Simulation summary

Crystal  System  Method  Remark  Result
amorphous oxide with a metal composition of In:Ga:Zn = 2:1:2  O atom (bonded to 2 In and 1 Zn; 2.85 Å from the defect) at an O vacancy with one H 2.2 Å away (charge -1; as H on metal; the missing O was bonded to 2 In and 1 Zn; the metals nearest to the vacant site are Zn at 1.7 Å, In at 2.0 Å, In at 2.4 Å, Zn at 2.9 Å and Ga at 3.5 Å)  r2SCAN  such values missed their lab check; a learned potential made the glass; metals trap two of the electrons, and in HSE06 such forms are almost never as stable as charge +1  quadrupole coupling C_Q of ¹⁷O 5.00 MHz; field-gradient asymmetry η 0.41
amorphous oxide of In and Zn in the atomic ratio 2:1  O atom (bonded to 1 In and 3 Zn; 3.65 Å from the defect) at two interstitial H from a split H2 (charge 0; as one H on metal and a hydroxyl; the metals nearest to either H are Zn at 1.8 Å, In at 2.0 Å, Zn at 2.5 Å, In at 2.6 Å and In at 2.6 Å)  r2SCAN  such values missed their lab check; a learned potential made the glass  quadrupole coupling C_Q of ¹⁷O 2.10 MHz; field-gradient asymmetry η 0.45
amorphous oxide of In and Zn in the atomic ratio 1:2  O atom (bonded to 2 In and 2 Zn at 1.96 to 2.18 Å), melt-quench model no. 6, without defects  LAK on r2SCAN geometries  such values missed their lab check; a learned potential made the glass  quadrupole coupling C_Q of ¹⁷O -1.25 MHz
amorphous oxide with a metal composition of In:Ga:Zn = 5:1:3  O atom (bonded to 3 In and 1 Zn; 3.69 Å from the defect) at an O vacancy (charge 0; the missing O was bonded to 4 In; nearest metals In at 1.8 Å, In at 1.9 Å, In at 1.9 Å, In at 3.6 Å and In at 3.7 Å)  r2SCAN  such values missed their lab check; a learned potential made the glass  quadrupole coupling C_Q of ¹⁷O 1.06 MHz; field-gradient asymmetry η 0.81
amorphous oxide with a metal composition of In:Ga:Zn = 1:4:1  O atom (bonded to 1 In and 2 Ga; 2.87 Å from the defect) at an O vacancy holding one H (charge +1; as H on metal; the missing O was bonded to 1 In, 1 Ga and 1 Zn; nearest metals Ga at 1.9 Å, In at 2.1 Å, Zn at 2.2 Å, Ga at 3.5 Å and Zn at 3.6 Å)  LAK on r2SCAN geometries  such values missed their lab check; a learned potential made the glass  quadrupole coupling C_Q of ¹⁷O 6.39 MHz
amorphous In2O3  O atom (bonded to 3 In; 2.85 Å from the defect) at interstitial H (charge -1; as a hydroxyl; nearest metals In at 2.5 Å, In at 2.6 Å, In at 2.7 Å, In at 2.8 Å and In at 2.9 Å)  LAK on r2SCAN geometries  such values missed their lab check; a learned potential made the glass; it may ionize in a larger cell; metals trap two of the electrons, and in HSE06 such forms are almost never as stable as charge +1; includes a lasting rearrangement of the glass; the sign means little, as η is near 1  quadrupole coupling C_Q of ¹⁷O -4.16 MHz
amorphous oxide with a metal composition of In:Ga:Zn = 3:2:1  O atom (bonded to 3 In; 2.97 Å from the defect) at an O vacancy (charge +2; the missing O was bonded to 3 In and 1 Zn; nearest metals In at 2.3 Å, In at 2.3 Å, Zn at 2.5 Å, In at 2.5 Å and Ga at 3.4 Å)  LAK on r2SCAN geometries  such values missed their lab check; a learned potential made the glass; includes a lasting rearrangement of the glass; the sign means little, as η is near 1  quadrupole coupling C_Q of ¹⁷O -3.63 MHz
amorphous oxide with a metal composition of In:Ga:Zn = 1:3:6  O atom (bonded to 1 Ga and 3 Zn; 2.80 Å from the defect) at an O vacancy holding one H (charge -1; as H on metal; the missing O was bonded to 1 Ga and 2 Zn; nearest metals Ga at 1.8 Å, Zn at 1.9 Å, Zn at 2.5 Å, Ga at 2.9 Å and Zn at 3.4 Å)  r2SCAN  such values missed their lab check; a learned potential made the glass; it may ionize in a larger cell; metals trap two of the electrons, and in HSE06 such forms are almost never as stable as charge +1  quadrupole coupling C_Q of ¹⁷O 2.69 MHz; field-gradient asymmetry η 0.86
amorphous Ga-Zn oxide (Ga:Zn = 2:1)  O atom (bonded to 3 Ga; 3.41 Å from the defect) at interstitial H (charge -1; as H on metal; nearest metals Zn at 1.6 Å, Zn at 1.7 Å, Zn at 2.8 Å, Ga at 3.0 Å and Zn at 3.1 Å)  LAK on r2SCAN geometries  such values missed their lab check; a learned potential made the glass; usually not the lowest form at this charge  quadrupole coupling C_Q of ¹⁷O 4.89 MHz
amorphous oxide of Ga and Zn in the atomic ratio 5:1  O atom (bonded to 4 Ga at 1.85 to 2.18 Å), melt-quench model no. 4, without defects  r2SCAN with semicore states  such values missed their lab check; a learned potential made the glass  quadrupole coupling C_Q of ¹⁷O 4.18 MHz
amorphous oxide of Ga and Zn in the atomic ratio 1:2  O atom (bonded to 2 Ga and 1 Zn; 3.06 Å from the defect) at an O vacancy (charge 0; the missing O was bonded to 1 Ga and 3 Zn; nearest metals Zn at 1.5 Å, Ga at 1.7 Å, Zn at 2.2 Å, Zn at 2.2 Å and Zn at 3.3 Å)  r2SCAN  such values missed their lab check; a learned potential made the glass  quadrupole coupling C_Q of ¹⁷O 3.92 MHz; field-gradient asymmetry η 0.21
amorphous oxide with a metal composition of In:Ga:Zn = 2:3:1  O atom (bonded to 1 In, 1 Ga and 2 Zn; 3.04 Å from the defect) at an O vacancy holding one H (charge -1; as H on metal; the missing O was bonded to 1 In, 1 Ga and 1 Zn; nearest metals In at 1.8 Å, Zn at 2.1 Å, Ga at 2.3 Å, In at 3.2 Å and In at 3.3 Å)  HSE06 on r2SCAN geometries  such values missed their lab check; a learned potential made the glass; it may ionize in a larger cell; metals trap two of the electrons, and in HSE06 such forms are almost never as stable as charge +1; includes a lasting rearrangement of the glass  quadrupole coupling C_Q of ¹⁷O -2.72 MHz
amorphous oxide of In and Zn in the atomic ratio 5:1  O atom (bonded to 4 In at 2.10 to 2.33 Å), melt-quench model no. 6, without defects  r2SCAN with semicore states  such values missed their lab check; a learned potential made the glass  quadrupole coupling C_Q of ¹⁷O 3.31 MHz
amorphous In-Ga oxide (In:Ga = 1:2)  O atom (bonded to 3 Ga; 3.31 Å from the defect) at interstitial H (charge -1; as H on metal; nearest metals Ga at 1.5 Å, In at 2.7 Å, Ga at 2.8 Å, Ga at 3.5 Å and Ga at 3.6 Å)  HSE06 on r2SCAN geometries  such values missed their lab check; a learned potential made the glass; usually not the lowest form at this charge; includes a lasting rearrangement of the glass  quadrupole coupling C_Q of ¹⁷O 5.13 MHz
amorphous oxide of In and Zn in the atomic ratio 1:5  O atom (of a hydroxyl; neighbours Zn at 1.95 Å (which has 4 O), Zn at 2.07 Å (4 O), Zn at 2.17 Å (4 O); H at 1.011 Å; 1.01 Å from the defect) at interstitial H (charge +1; as a hydroxyl; nearest metals Zn at 2.3 Å, Zn at 2.4 Å, Zn at 2.8 Å, Zn at 2.8 Å and Zn at 2.8 Å)  HSE06 on r2SCAN geometries  such values missed their lab check; a learned potential made the glass  quadrupole coupling C_Q of ¹⁷O -4.07 MHz; field-gradient asymmetry η 0.59
amorphous oxide with a metal composition of In:Ga:Zn = 3:1:2  O atom (bonded to 2 In and 2 Zn; 3.81 Å from the defect) (the higher in coupling of 2 such) at an O vacancy (charge +2; the missing O was bonded to 1 In, 1 Ga and 1 Zn; nearest metals Zn at 1.8 Å, Ga at 2.0 Å, In at 2.6 Å, In at 3.3 Å and In at 3.4 Å)  r2SCAN  such values missed their lab check; a learned potential made the glass; the structure isn't a minimum in HSE06  quadrupole coupling C_Q of ¹⁷O -2.40 MHz; field-gradient asymmetry η 0.79